At the PET-OMat-S (machine-learned potential) level, BaCuPS₄ (I4̄, no. 82) (remark: without LO-TO splitting) shows a top zone-centre optical mode of 494 cm⁻¹. At the PBEsol level, Ti₂WB₂ (P4/mbm, no. 127) (remark: without LO-TO splitting) shows a top zone-centre optical mode of 675 cm⁻¹. According to PET-OMAD-S (machine-learned potential), BaInSb (Pnma, no. 62) (remark: without LO-TO splitting) has a top zone-centre optical mode of 154 cm⁻¹. According to PET-OMat-S (machine-learned potential), BaRhB (P4/nmm, no. 129) (remark: without LO-TO splitting) has a top zone-centre optical mode of 497 cm⁻¹. According to SevenNet-l3i5 (machine-learned potential), ScGe3 (Cmcm) (remark: without LO-TO splitting) has a top zone-centre optical mode of 239 cm⁻¹. At the SevenNet-l3i5 (machine-learned potential) level, Mg₅Zr₄ (I4/mmm, no. 139) (remark: without LO-TO splitting) shows a top zone-centre optical mode of 245 cm⁻¹. At the SevenNet-l3i5 (machine-learned potential) level, W₂Al (P3̄m1, no. 164) (remark: without LO-TO splitting) shows a top zone-centre optical mode of 286 cm⁻¹. At the PET-OMat-S+D3(BJ) (machine-learned potential) level, Bi₃InSe₆ (Cmc2₁, no. 36) (remark: without LO-TO splitting) shows a top zone-centre optical mode of 224 cm⁻¹. According to PBEsol, Mg₃Y₄Ru₂ (P2/m, no. 10) (remark: without LO-TO splitting) has a top zone-centre optical mode of 250 cm⁻¹. At the SevenNet-0 (machine-learned potential) level, YMnNiGe₂ (I4̄m2, no. 119) (remark: without LO-TO splitting) shows a top zone-centre optical mode of 239 cm⁻¹. At the MACE-MPA-0 (machine-learned potential) level, Pt₃Ni₄ (Immm, no. 71) (remark: without LO-TO splitting) shows a top zone-centre optical mode of 218 cm⁻¹. At the EAM (force field) level, Ta₃WMo (C2/m, no. 12) (remark: without LO-TO splitting) shows a top zone-centre optical mode of 219 cm⁻¹. At the EAM (force field) level, AuCu₄ (I4/m, no. 87) (remark: without LO-TO splitting) shows a top zone-centre optical mode of 229 cm⁻¹. At the MACE-MPA-0 (machine-learned potential) level, BaMgAu2 (R-3m) (remark: without LO-TO splitting) shows a top zone-centre optical mode of 226 cm⁻¹. According to PET-MAD-S 1.6 (machine-learned potential), Ru₂PtCuAl₂ (P4/mmm, no. 123) (remark: without LO-TO splitting) has a top zone-centre optical mode of 334 cm⁻¹. At the PBEsol level, Ca₃AgGa₃Sn₂ (P6̄2m, no. 189) (remark: without LO-TO splitting) shows a top zone-centre optical mode of 220 cm⁻¹.